A He interstitial in AuTa₁₄S₂ (space group No. 148) was studied in r2SCAN, where its binding energy E_b of one inserted He atom equals -3.85 eV, its effective volume of one added helium atom equals 6.3 Å³ and its net cell magnetic moment change ΔM for one added He atom equals 0.00 Bohr magnetons.

Interstitial He in Zr2Si (space group I4/mcm) was studied in r2SCAN, where its binding energy E_b of one inserted He atom equals -2.32 eV, its effective volume of one added helium atom equals 4.6 Å³ and its net cell magnetic moment change ΔM for one added He atom equals 0.00 Bohr magnetons.

A He interstitial in Zr₅YN₄ (space group No. 12) was studied in r2SCAN, where its binding energy E_b of one inserted He atom equals -2.44 eV, its effective volume of one added helium atom equals 4.5 Å³ and its net cell magnetic moment change ΔM for one added He atom equals 0.00 Bohr magnetons.

A He interstitial in Zr₄N (space group No. 64) was studied in r2SCAN, where its binding energy E_b of one inserted He atom equals -2.36 eV, its effective volume of one added helium atom equals 6.3 Å³ and its net cell magnetic moment change ΔM for one added He atom equals 0.00 Bohr magnetons.

A He interstitial in AlZr₂N MAX phase was studied in r2SCAN, where its binding energy E_b of one inserted He atom equals -2.08 eV, its effective volume of one added helium atom equals 5.4 Å³ and its net cell magnetic moment change ΔM for one added He atom equals 0.00 Bohr magnetons.

Interstitial He in Pt5In (space group Cmmm) was studied in r2SCAN, where its binding energy E_b of one inserted He atom equals -4.27 eV, its effective volume of one added helium atom equals 10.5 Å³ and its net cell magnetic moment change ΔM for one added He atom equals 0.00 Bohr magnetons.

A He interstitial in Pt₂Y₃Ge₃ (space group No. 63) was studied in r2SCAN (remark: in a cell of 32 atoms), where its binding energy E_b of one inserted He atom equals -1.45 eV and its effective volume of one added helium atom equals 3.3 Å³.

A He interstitial in IrTiO₄ (space group No. 65) was studied in r2SCAN, where its binding energy E_b of one inserted He atom equals -1.78 eV, its effective volume of one added helium atom equals 1.8 Å³ and its net cell magnetic moment change ΔM for one added He atom equals 1.41 Bohr magnetons.

A He interstitial in wurtzite-derived manganese germanium nitride was studied in r2SCAN, where its binding energy E_b of one inserted He atom equals -1.73 eV, its effective volume of one added helium atom equals 4.0 Å³ and its net cell magnetic moment change ΔM for one added He atom equals 0.00 Bohr magnetons.

Within r2SCAN, interstitial He in LaCuSn (space group P63/mmc) is found to have a binding energy E_b of one inserted He atom of -1.16 eV, an effective volume of one added helium atom of -1.1 Å³ and a net cell magnetic moment change ΔM for one added He atom of 0.00 Bohr magnetons.

Within r2SCAN, interstitial He in Ti5Al2C3 (space group R-3m) is found to have a binding energy E_b of one inserted He atom of -2.84 eV, an effective volume of one added helium atom of 4.5 Å³ and a net cell magnetic moment change ΔM for one added He atom of 0.00 Bohr magnetons.

A He interstitial in Nb₄SrO₆ (space group No. 123) was studied in r2SCAN, where its binding energy E_b of one inserted He atom equals -1.21 eV, its effective volume of one added helium atom equals 3.4 Å³ and its net cell magnetic moment change ΔM for one added He atom equals 0.00 Bohr magnetons.

A He interstitial in InZr₃N (space group No. 63) was studied in r2SCAN (remark: in a cell of 20 atoms), where its binding energy E_b of one inserted He atom equals -2.47 eV and its effective volume of one added helium atom equals 5.6 Å³.

Interstitial He in Co8Ga (space group I4/mmm) was studied in r2SCAN, where its binding energy E_b of one inserted He atom equals -4.70 eV, its effective volume of one added helium atom equals 9.3 Å³ and its net cell magnetic moment change ΔM for one added He atom equals 0.49 Bohr magnetons.

Within r2SCAN, a He interstitial in Al₅Co₂ (space group No. 194) is found to have a binding energy E_b of one inserted He atom of -2.64 eV, an effective volume of one added helium atom of 6.9 Å³ and a net cell magnetic moment change ΔM for one added He atom of 0.00 Bohr magnetons.

Interstitial He in Zr6C3O2 (space group C2/m) was studied in r2SCAN, where its binding energy E_b of one inserted He atom equals -2.76 eV, its effective volume of one added helium atom equals 5.1 Å³ and its net cell magnetic moment change ΔM for one added He atom equals 0.00 Bohr magnetons.

Within r2SCAN, a He interstitial in NiScP (space group No. 62) is found to have a binding energy E_b of one inserted He atom of -2.96 eV, an effective volume of one added helium atom of 6.5 Å³ and a net cell magnetic moment change ΔM for one added He atom of 0.00 Bohr magnetons.

Within r2SCAN, interstitial He in BaGdO2 (space group R-3m) is found to have a binding energy E_b of one inserted He atom of -1.48 eV, an effective volume of one added helium atom of 6.6 Å³ and a net cell magnetic moment change ΔM for one added He atom of 0.16 Bohr magnetons.

Within r2SCAN, a He interstitial in Pt₆PdSc (space group No. 123) is found to have a binding energy E_b of one inserted He atom of -4.10 eV, an effective volume of one added helium atom of 8.3 Å³ and a net cell magnetic moment change ΔM for one added He atom of 0.00 Bohr magnetons.

Within r2SCAN, interstitial He in C14 ZrAl2 (space group P63/mmc) is found to have a binding energy E_b of one inserted He atom of -3.23 eV, an effective volume of one added helium atom of 9.5 Å³ and a net cell magnetic moment change ΔM for one added He atom of 0.00 Bohr magnetons.

A He interstitial in monoclinic cobalt monogermanide (space group No. 12) was studied in r2SCAN, where its binding energy E_b of one inserted He atom equals -2.14 eV, its effective volume of one added helium atom equals 8.9 Å³ and its net cell magnetic moment change ΔM for one added He atom equals 6.46 Bohr magnetons.

A He interstitial in ZrGe₂ (zirconium digermanide) (space group No. 63) was studied in r2SCAN, where its binding energy E_b of one inserted He atom equals -2.76 eV, its effective volume of one added helium atom equals 8.3 Å³ and its net cell magnetic moment change ΔM for one added He atom equals 0.00 Bohr magnetons.

Within r2SCAN, interstitial He in CaAl2O4 (space group P21/c) is found to have a binding energy E_b of one inserted He atom of -0.52 eV, an effective volume of one added helium atom of 6.0 Å³ and a net cell magnetic moment change ΔM for one added He atom of 0.00 Bohr magnetons.

A He interstitial in AgOsGd₂ (space group No. 225) was studied in r2SCAN, where its binding energy E_b of one inserted He atom equals -2.63 eV, its effective volume of one added helium atom equals 10.1 Å³ and its net cell magnetic moment change ΔM for one added He atom equals -0.05 Bohr magnetons.